DFT results

Task: estimate the PBEsol result for a thin film exposing the (100) face of Sn$_{2}$AgRh$_{2}$ (thickness ≈ 11 Å, indices referred to the ordered cell, Ir substituted for the outermost Rh).
Answer: average DOS within approximately ±0.2 eV of the Fermi level 0.556 states/eV per atom

Task: estimate the vdW-DF-cx result for an isolated sheet of NbZrHfS$_{6}$ [P312, trigonal] (layer count 2).
Answer: average DOS within approximately ±0.2 eV of the Fermi level 0.501 states/eV per atom

Task: estimate the r2SCAN+rVV10+SOC result for Ti2WMoC4 [R3m].
Answer: average DOS within approximately ±0.2 eV of the Fermi level 0.337 states/eV per atom

Q: What does LDA give for a sheet of AuF2 [Cmce] (4 layers) (remark: doubtful: the k-mesh, or the interpolation on it, may be too coarse)?
A: The average DOS within approximately ±0.2 eV of the Fermi level is 0.414 states/eV per atom.

Task: estimate the PBEsol result for the Ag$_{7}$Pd$_{2}$(0001) surface [P-31m, trigonal] (20.8 Å slab).
Answer: average DOS within approximately ±0.2 eV of the Fermi level 0.321 states/eV per atom

Q: What does HSE06 give for the Co$_{2}$CaSiP(100) surface [I4mm, tetragonal] (3.8 Å slab)?
A: The average DOS within approximately ±0.2 eV of the Fermi level is 0.448 states/eV per atom.

Q: What does HSE06 give for a thin film exposing the (100) face of GaPtMg$_{2}$Sr (about 9 Å thick, with aluminum in place of the outermost gallium)?
A: The average DOS within approximately ±0.2 eV of the Fermi level is 0.436 states/eV per atom.

Q: What does r2SCAN give for the (110) surface of VMo [Pm-3m] (10.7 Å film)?
A: The average DOS within approximately ±0.2 eV of the Fermi level is 0.863 states/eV per atom.

Task: estimate the BEEF-vdW result for the (110) surface of Ti5Co3Al2 [P4/mmm] (8.1 Å film).
Answer: average DOS within approximately ±0.2 eV of the Fermi level 0.953 states/eV per atom, spin polarisation near the Fermi level 4.84 % and maximum local spin moment 0.332 μ_B

Q: What does HSE06 give for the Pt$_{3}$Rh$_{5}$(110) surface [P4/mmm, tetragonal] (9.6 Å slab) (remark: doubtful)?
A: The average DOS within approximately ±0.2 eV of the Fermi level is 1.075 states/eV per atom.

Q: What does PBEsol give for the (001) surface of HfNb2Mo8 [C2/m] (20.6 Å film)?
A: The average DOS within approximately ±0.2 eV of the Fermi level is 0.723 states/eV per atom.

Task: estimate the PBEsol result for the AlAg$_{3}$(001) surface [C2/c, monoclinic] (7.0 Å slab) (remark: doubtful).
Answer: average DOS within approximately ±0.2 eV of the Fermi level 0.433 states/eV per atom

Task: estimate the SOGGA result for GaNiPtSc [P6$_{3}$mc, hexagonal].
Answer: average DOS within approximately ±0.2 eV of the Fermi level 0.666 states/eV per atom

Task: estimate the r2SCAN result for a thin film exposing the (10-10) face of Zr$_{3}$O (about 8 Å thick, with nitrogen in place of the outermost oxygen).
Answer: average DOS within approximately ±0.2 eV of the Fermi level 0.717 states/eV per atom

Task: estimate the PBEsol result for the Ga$_{2}$IrO$_{6}$(100) surface [Pnnm, orthorhombic] (9.0 Å slab).
Answer: average DOS within approximately ±0.2 eV of the Fermi level 0.565 states/eV per atom

Q: What does r2SCAN give for a thin film exposing the (110) face of In$_{3}$PdSc$_{4}$ (thickness ≈ 9 Å, indices referred to the ordered cell, Al substituted for the outermost In)?
A: The average DOS within approximately ±0.2 eV of the Fermi level is 0.733 states/eV per atom.

Task: estimate the WC result for the CuBa$_{2}$O$_{4}$(001) surface [I4/mmm, tetragonal] (12.8 Å slab).
Answer: average DOS within approximately ±0.2 eV of the Fermi level 0.761 states/eV per atom

Task: estimate the optPBE-vdW result for the CuPdYLa(110) surface [F-43m, cubic] (5.0 Å slab).
Answer: average DOS within approximately ±0.2 eV of the Fermi level 1.024 states/eV per atom

Q: What does GAM give for the W$_{6}$Ta$_{5}$Hf(001) surface [Immm, orthorhombic] (6.8 Å slab)?
A: The average DOS within approximately ±0.2 eV of the Fermi level is 1.119 states/eV per atom.

Task: estimate the r2SCAN result for ZnIr$_{2}$Zr [Fm-3m, cubic].
Answer: average DOS within approximately ±0.2 eV of the Fermi level 0.099 states/eV per atom

Q: What does HSE06 give for Nb$_{8}$Ge [Fmmm, orthorhombic]?
A: The average DOS within approximately ±0.2 eV of the Fermi level is 0.715 states/eV per atom.

Q: What does r2SCAN+rVV10 give for ZnNi$_{2}$PdSc$_{4}$ [R-3m, rhombohedral]?
A: The average DOS within approximately ±0.2 eV of the Fermi level is 0.719 states/eV per atom.

Task: estimate the r2SCAN result for the Ga$_{5}$CuPd$_{6}$(001) surface [P2/m, monoclinic] (18.4 Å slab).
Answer: average DOS within approximately ±0.2 eV of the Fermi level 0.348 states/eV per atom

Q: What does r2SCAN give for the SnNiSb(0001) surface [R-3m, rhombohedral] (21.1 Å slab)?
A: The average DOS within approximately ±0.2 eV of the Fermi level is 0.506 states/eV per atom.

Q: What does vdW-DF2 give for the Fe$_{6}$ScGe$_{4}$(0001) surface [R-3m, rhombohedral] (19.6 Å slab) (remark: not the ground state)?
A: The average DOS within approximately ±0.2 eV of the Fermi level is 1.024 states/eV per atom, the spin polarisation near the Fermi level is -24.34 % and the maximum local spin moment is 2.082 μ_B.

Q: What does PBEsol give for the (10-10) surface of Ti3Pd4In2 [P-3m1] (15.4 Å film)?
A: The average DOS within approximately ±0.2 eV of the Fermi level is 0.827 states/eV per atom, the spin polarisation near the Fermi level is 6.70 % and the maximum local spin moment is 0.649 μ_B.

Q: What does vdW-DF3-opt1 give for the NbTa$_{2}$ZrN$_{4}$(11-20) surface [P-6m2, hexagonal] (7.5 Å slab)?
A: The average DOS within approximately ±0.2 eV of the Fermi level is 0.640 states/eV per atom.

Task: estimate the r2SCAN result for the (110) surface of Ti4NbRu5 [P4/mmm] (8.7 Å film).
Answer: average DOS within approximately ±0.2 eV of the Fermi level 0.655 states/eV per atom

Task: estimate the PBEsol result for the (11-20) surface of Sc4PtCu2Al [R-3m] (4.6 Å film).
Answer: average DOS within approximately ±0.2 eV of the Fermi level 1.086 states/eV per atom

Q: What does LDA give for the (100) surface of CaTi2Ga4 [I4/mmm] (10.2 Å film)?
A: The average DOS within approximately ±0.2 eV of the Fermi level is 0.804 states/eV per atom.

Q: What does HISS give for the TiNb$_{2}$HfO$_{8}$(100) surface [Imm2, orthorhombic] (10.1 Å slab)?
A: The average DOS within approximately ±0.2 eV of the Fermi level is 0.224 states/eV per atom.

Q: What does HISS give for a thin film exposing the (10-10) face of AlZn$_{2}$Y$_{3}$Mg$_{3}$ (ca. 13 Å thick, in the ordered crystal's own setting)?
A: The average DOS within approximately ±0.2 eV of the Fermi level is 0.624 states/eV per atom.